Calculations on Mo4W (C2/m) with DFT (r2SCAN) yield a unscreened plasma energy of free electrons of 8.06 eV, a least unscreened plasma energy over polarisations of 7.84 eV, a lowest plasmon of 11.07 eV, a sunlight absorbed by an opaque piece of 35 %, a daylight through a 10 nm film of 14 % and a width of hyperbolic range of 0.00 eV.
With DFT (r2SCAN), we obtain for Zr2CuAuGa2 (P3m1) a unscreened plasma energy of free electrons of 2.31 eV, a least unscreened plasma energy over polarisations of 1.85 eV, a lowest plasmon of 14.10 eV, a sunlight absorbed by an opaque piece of 48 %, a daylight through a 10 nm film of 20 % and a width of hyperbolic range of 0.00 eV.
Calculations on BeLaGe2 (Cmcm) with DFT (r2SCAN) yield a unscreened plasma energy of free electrons of 4.97 eV, a least unscreened plasma energy over polarisations of 2.23 eV, a lowest plasmon of 14.76 eV, a sunlight absorbed by an opaque piece of 40 %, a daylight through a 10 nm film of 22 % and a width of hyperbolic range of 0.00 eV.
With DFT (r2SCAN), we obtain for Os4NdB4 (P4_2/n) a unscreened plasma energy of free electrons of 2.02 eV, a lowest plasmon of 20.10 eV, a sunlight absorbed by an opaque piece of 52 %, a daylight through a 10 nm film of 21 %, a width of hyperbolic range of 0.00 eV and a mean interband ε2 from 800 to 2500 nm of 18.
Calculations on BaCu2Si (Pmmn) with DFT (r2SCAN) yield a unscreened plasma energy of free electrons of 3.29 eV, a least unscreened plasma energy over polarisations of 1.87 eV, a lowest plasmon of 11.01 eV, a plasmonic quality −ε1/ε2 at 633 nm of 0.09, a sunlight absorbed by an opaque piece of 48 % and a daylight through a 10 nm film of 36 %.
Calculations on Al2Ga5Ag (P1) with DFT (r2SCAN) yield a unscreened plasma energy of free electrons of 7.61 eV, a least unscreened plasma energy over polarisations of 6.80 eV, a lowest plasmon of 13.65 eV, a plasmonic quality −ε1/ε2 at 633 nm of 0.93, a sunlight absorbed by an opaque piece of 18 % and a daylight through a 10 nm film of 9 %.
Calculations on AgSr4 (Pm-3m) with DFT (r2SCAN) yield a unscreened plasma energy of free electrons of 3.17 eV, a lowest plasmon of 4.12 eV, a width of clear window above plasmon of 0.02 eV, a plasmonic quality −ε1/ε2 at 633 nm of 1.4, a sunlight absorbed by an opaque piece of 34 % and a daylight through a 10 nm film of 62 %.
With DFT (r2SCAN), we obtain for Sc2AsSe (P4/mmm) a unscreened plasma energy of free electrons of 4.67 eV, a lowest plasmon of 18.15 eV, a sunlight absorbed by an opaque piece of 58 %, a daylight through a 10 nm film of 51 %, a width of hyperbolic range of 0.00 eV and a mean interband ε2 from 800 to 2500 nm of 3.7.
Calculations on SnZr8 (I4/mmm) with DFT (r2SCAN) yield a unscreened plasma energy of free electrons of 3.05 eV, a least unscreened plasma energy over polarisations of 2.91 eV, a lowest plasmon of 16.33 eV, a plasmonic quality −ε1/ε2 at 633 nm of 0.18, a sunlight absorbed by an opaque piece of 37 % and a daylight through a 10 nm film of 22 %.
With DFT (r2SCAN), we obtain for Zn3Pd2Mg2 (C2/m) a unscreened plasma energy of free electrons of 6.25 eV, a least unscreened plasma energy over polarisations of 4.84 eV, a lowest plasmon of 13.38 eV, a plasmonic quality −ε1/ε2 at 633 nm of 0.42, a sunlight absorbed by an opaque piece of 31 % and a daylight through a 10 nm film of 28 %.
With DFT (r2SCAN), we obtain for Zn4PdIr2 (I4/mmm) a unscreened plasma energy of free electrons of 4.48 eV, a least unscreened plasma energy over polarisations of 3.58 eV, a lowest plasmon of 12.92 eV, a plasmonic quality −ε1/ε2 at 633 nm of 0.17, a sunlight absorbed by an opaque piece of 42 % and a daylight through a 10 nm film of 30 %.
Calculations on NiSc2P (Amm2) with DFT (r2SCAN) yield a unscreened plasma energy of free electrons of 2.99 eV, a least unscreened plasma energy over polarisations of 2.06 eV, a lowest plasmon of 16.40 eV, a sunlight absorbed by an opaque piece of 50 %, a daylight through a 10 nm film of 25 % and a width of hyperbolic range of 0.06 eV.
Calculations on Al3PtIr2Zr3 (P-62m) with DFT (r2SCAN) yield a unscreened plasma energy of free electrons of 3.83 eV, a least unscreened plasma energy over polarisations of 2.06 eV, a lowest plasmon of 16.90 eV, a sunlight absorbed by an opaque piece of 44 %, a daylight through a 10 nm film of 17 % and a width of hyperbolic range of 0.00 eV.
Calculations on Sn3Pd5Sr (Cmcm) with DFT (r2SCAN) yield a unscreened plasma energy of free electrons of 3.39 eV, a least unscreened plasma energy over polarisations of 2.99 eV, a lowest plasmon of 11.98 eV, a plasmonic quality −ε1/ε2 at 633 nm of 0.49, a sunlight absorbed by an opaque piece of 37 % and a daylight through a 10 nm film of 33 %.
Calculations on Ni4Co3W (I4/mmm) with DFT (r2SCAN) yield a unscreened plasma energy of free electrons of 3.70 eV, a least unscreened plasma energy over polarisations of 2.46 eV, a plasmonic quality −ε1/ε2 at 633 nm of 0.17, a sunlight absorbed by an opaque piece of 34 %, a daylight through a 10 nm film of 11 % and a width of hyperbolic range of 0.00 eV.
Calculations on In5Cu2Sc4 (P2/m) with DFT (r2SCAN) yield a unscreened plasma energy of free electrons of 3.91 eV, a least unscreened plasma energy over polarisations of 2.77 eV, a lowest plasmon of 12.79 eV, a plasmonic quality −ε1/ε2 at 633 nm of 0.17, a sunlight absorbed by an opaque piece of 40 % and a daylight through a 10 nm film of 28 %.
With DFT (r2SCAN), we obtain for In2ZnAu7Sb2 (I4/mmm) a unscreened plasma energy of free electrons of 5.95 eV, a least unscreened plasma energy over polarisations of 3.19 eV, a lowest plasmon of 9.64 eV, a plasmonic quality −ε1/ε2 at 633 nm of 1.2, a sunlight absorbed by an opaque piece of 21 % and a daylight through a 10 nm film of 26 %.
With DFT (r2SCAN), we obtain for Ga4Pd8Sr (I4/mmm) a unscreened plasma energy of free electrons of 4.27 eV, a least unscreened plasma energy over polarisations of 4.14 eV, a plasmonic quality −ε1/ε2 at 633 nm of 0.35, a sunlight absorbed by an opaque piece of 36 %, a daylight through a 10 nm film of 28 % and a width of hyperbolic range of 0.00 eV.
With DFT (r2SCAN), we obtain for PtIrCa2N (P4/mmm) a unscreened plasma energy of free electrons of 4.41 eV, a least unscreened plasma energy over polarisations of 2.14 eV, a lowest plasmon of 5.47 eV, a plasmonic quality −ε1/ε2 at 633 nm of 0.55, a sunlight absorbed by an opaque piece of 36 % and a daylight through a 10 nm film of 34 %.
Calculations on AuPd4La2Sb3 (P-4m2) with DFT (r2SCAN) yield a unscreened plasma energy of free electrons of 3.58 eV, a least unscreened plasma energy over polarisations of 2.25 eV, a lowest plasmon of 11.87 eV, a sunlight absorbed by an opaque piece of 47 %, a daylight through a 10 nm film of 31 % and a width of hyperbolic range of 0.00 eV.
With DFT (r2SCAN), we obtain for Rh3Zr2Ca (P4/mmm) a unscreened plasma energy of free electrons of 4.28 eV, a least unscreened plasma energy over polarisations of 3.82 eV, a lowest plasmon of 11.11 eV, a plasmonic quality −ε1/ε2 at 633 nm of 0.04, a sunlight absorbed by an opaque piece of 44 % and a daylight through a 10 nm film of 39 %.
With DFT (r2SCAN), we obtain for Sc4PdPtCu2 (R-3m) a unscreened plasma energy of free electrons of 5.14 eV, a lowest plasmon of 12.62 eV, a plasmonic quality −ε1/ε2 at 633 nm of 0.68, a sunlight absorbed by an opaque piece of 39 %, a daylight through a 10 nm film of 58 % and a width of hyperbolic range of 0.00 eV.
Experiment gives V (Im-3m) a plasma energy of 5.2 eV. Calculations on V (vanadium) (Fd-3m) with DFT (r2SCAN) yield a unscreened plasma energy of free electrons of 3.23 eV, a lowest plasmon of 10.72 eV, a plasmonic quality −ε1/ε2 at 633 nm of 0.09, a sunlight absorbed by an opaque piece of 36 %, a daylight through a 10 nm film of 12 % and a mean interband ε2 from 800 to 2500 nm of 46.
With DFT (r2SCAN), we obtain for Zn8Cu6Si (R-3) a unscreened plasma energy of free electrons of 5.96 eV, a least unscreened plasma energy over polarisations of 5.09 eV, a lowest plasmon of 13.70 eV, a plasmonic quality −ε1/ε2 at 633 nm of 0.80, a sunlight absorbed by an opaque piece of 28 % and a daylight through a 10 nm film of 27 %.